First-principles data

Within derived from the Boltzmann equation for a metal (on r2SCAN's electron-phonon coupling, with PBEsol's spin-orbit correction), Sc5SiTe5 (space group C2/m) is found to have a product of density and phonon-limited resistivity at 300 K of 198.0 μΩ cm g/cm³.